Simulation summary

formula & functional & shortest distance across [Å] & interface dipole [eV] \\
\hline
platinum digermanide (010) [Pnnm]/Ge₄As₂Te₇ (0001) [R3̄m] stack & r2SCAN+rVV10 & 2.78 & 0.290 \\